Simulation summary

| Crystal | Space group | Case | Theory | Result |
|---|---|---|---|---|
| MnPd3Ge2 | Pmc21 | - | GGA-PBEsol | ρel-ph (T = 300 K, lowest-resistivity direction) 29.01 micro-ohm cm; mean spin polarization of the phonon-limited electrical conductivity 80 %; magnitude of the mean phonon-limited current spin polarization 80 %; phonon-limited current spin polarization P, maximized over direction 82 % |
| orthorhombic Ti3ZnN | Cmcm, No. 63 | - | r²SCAN | ρel-ph (T = 300 K, lowest-resistivity direction) 23.83 micro-ohm cm |
| hexagonal Zr5Ge3 | P63/mcm, No. 193 | - | GGA-PBEsol | ρel-ph (T = 300 K, lowest-resistivity direction) 25.14 micro-ohm cm; ratio of the largest to the smallest principal resistivity 2.22; resistivity due to phonon scattering at 77 K, calculated with Ziman's formula 5.87 micro-ohm cm; phonon-limited temperature coefficient of resistivity α (300 K) 0.365 % per K; Drude scattering time τ at 300 K 16.5 fs; DFT-PBEsol intraband plasma frequency 2.73 eV |
| trigonal MgZr5Ru6 | P-3m1, No. 164 | spin-orbit: if heavy | r²SCAN | ρel-ph (T = 300 K, lowest-resistivity direction) 7.62 micro-ohm cm; ratio of the largest to the smallest principal resistivity 1.18; phonon-limited resistivity at 77 K from the Ziman formula (r2SCAN, including any spin-orbit correction) 1.13 micro-ohm cm; phonon-limited TCR at 300 K (r2SCAN, including any SOC correction) 0.368 % per K; electron Drude lifetime τD at T = 300 K from r2SCAN, with spin–orbit correction if any 31.5 fs; r2SCAN plasma energy including any spin-orbit correction 4.40 eV |
| rock-salt TiC | Fm-3m | - | r²SCAN | ρel-ph (T = 300 K, lowest-resistivity direction) 11.70 micro-ohm cm |
| tetragonal Sc4GeSe3 | I4/mmm, No. 139 | - | r²SCAN | ρel-ph (T = 300 K, lowest-resistivity direction) 22.13 micro-ohm cm |
| orthorhombic WMo2MnB4 | Imm2, No. 44 | - | GGA-PBEsol | ρel-ph (T = 300 K, lowest-resistivity direction) 16.83 micro-ohm cm; magnitude of the mean phonon-limited current spin polarization 0.00 %; phonon-limited current spin polarization P, maximized over direction 0.00 % |
| monoclinic Th2NiIr | P21/m, No. 11 | - | GGA-PBEsol | ρel-ph (T = 300 K, lowest-resistivity direction) 14.34 micro-ohm cm; ratio of the largest to the smallest principal resistivity 1.43; resistivity due to phonon scattering at 77 K, calculated with Ziman's formula 3.57 micro-ohm cm; phonon-limited temperature coefficient of resistivity α (300 K) 0.343 % per K; Drude scattering time τ at 300 K 11.6 fs; DFT-PBEsol intraband plasma frequency 5.02 eV |
| tetragonal PrMo2Si2C | P4/mmm, No. 123 | - | r²SCAN | ρel-ph (T = 300 K, lowest-resistivity direction) 50.79 micro-ohm cm |
| orthorhombic TaSn2 | Fddd, No. 70 | - | GGA-PBEsol | ρel-ph (T = 300 K, lowest-resistivity direction) 47.10 micro-ohm cm; ratio of the largest to the smallest principal resistivity 1.46; resistivity due to phonon scattering at 77 K, calculated with Ziman's formula 11.00 micro-ohm cm; phonon-limited temperature coefficient of resistivity α (300 K) 0.345 % per K; Drude scattering time τ at 300 K 6.9 fs; DFT-PBEsol intraband plasma frequency 3.64 eV |
| orthorhombic Ti4GaC2 | Cmcm, No. 63 | - | GGA-PBEsol | ρel-ph (T = 300 K, lowest-resistivity direction) 19.35 micro-ohm cm; ratio of the largest to the smallest principal resistivity 2.13; resistivity due to phonon scattering at 77 K, calculated with Ziman's formula 2.41 micro-ohm cm; phonon-limited temperature coefficient of resistivity α (300 K) 0.440 % per K; Drude scattering time τ at 300 K 14.2 fs; DFT-PBEsol intraband plasma frequency 3.40 eV |
| LiZr2Rh3 | P4/mmm | spin-orbit: if heavy | r²SCAN | ρel-ph (T = 300 K, lowest-resistivity direction) 12.37 micro-ohm cm; ratio of the largest to the smallest principal resistivity 1.23; phonon-limited resistivity at 77 K from the Ziman formula (r2SCAN, including any spin-orbit correction) 2.40 micro-ohm cm; phonon-limited TCR at 300 K (r2SCAN, including any SOC correction) 0.357 % per K; electron Drude lifetime τD at T = 300 K from r2SCAN, with spin–orbit correction if any 27.4 fs; r2SCAN plasma energy including any spin-orbit correction 3.56 eV |
| hexagonal Zr2CBi | P63/mmc, No. 194 | - | GGA-PBEsol | ρel-ph (T = 300 K, lowest-resistivity direction) 13.09 micro-ohm cm; ratio of the largest to the smallest principal resistivity 2.89; resistivity due to phonon scattering at 77 K, calculated with Ziman's formula 2.84 micro-ohm cm; phonon-limited temperature coefficient of resistivity α (300 K) 0.374 % per K; Drude scattering time τ at 300 K 9.6 fs; DFT-PBEsol intraband plasma frequency 5.51 eV |
| Cs2Th3Te6 | C2/m | - | GGA-PBEsol | ρel-ph (T = 300 K, lowest-resistivity direction) 181.12 micro-ohm cm; ratio of the largest to the smallest principal resistivity 9.03; resistivity due to phonon scattering at 77 K, calculated with Ziman's formula 62.08 micro-ohm cm; phonon-limited temperature coefficient of resistivity α (300 K) 0.337 % per K; Drude scattering time τ at 300 K 4.0 fs; DFT-PBEsol intraband plasma frequency 2.17 eV |
| rhombohedral Ti2CN | R-3m, No. 166 | - | GGA-PBEsol | ρel-ph (T = 300 K, lowest-resistivity direction) 11.69 micro-ohm cm; ratio of the largest to the smallest principal resistivity 1.02; resistivity due to phonon scattering at 77 K, calculated with Ziman's formula 0.48 micro-ohm cm; phonon-limited temperature coefficient of resistivity α (300 K) 0.509 % per K; Drude scattering time τ at 300 K 10.5 fs; DFT-PBEsol intraband plasma frequency 6.28 eV |
| orthorhombic KBa2O | Cmme, No. 67 | - | r²SCAN | ρel-ph (T = 300 K, lowest-resistivity direction) 20.69 micro-ohm cm |